Simulation summary

a-SiO2 with CH3 bonded to surface Si at 4.1 groups/nm², Si atom (in a molecule with no bond to the surface; bonded to 3 O and C) of intact adsorbed SiPh(OMe)3, adsorbed at an areal density of 0.69/nm²
functional: r2SCAN on r2SCAN+rVV10 geometries
remark: one small patch, and a learned potential made the glass
Bader charge of Si (ground state): 3.10 e
Bader charge of Si (with the core hole, counting its charge): 2.98 e
adsorbate's gain of Bader electrons with the core hole (which overstates the charge transfer): 0.05